initially bare TiN(100), after adsorbing 2.8 Cl per nm², 0.71 nm² cell; r²SCAN+rVV10 (remark: from a provisional projection); arithmetic mean of the Cl-Ti ICOHP over added Cl atoms bonded to 1 Ti: -4.26 eV; mean chlorine–titanium bond order (ICOBI) for added chlorine bound to 1 Ti: 0.80
initially bare rutile TiO2(110), after replacing 5.2 O per nm² by 2 Cl each, 1.15 nm² cell; r²SCAN+rVV10 (remark: a rebuilt layer, which a real surface needn't reach; from a provisional projection; sensitive to the slab's thickness); arithmetic mean of the Cl-Ti ICOHP over added Cl atoms bonded to 2 Ti: -2.76 eV; mean chlorine–titanium bond order (ICOBI) for added chlorine bound to 2 Ti: 0.49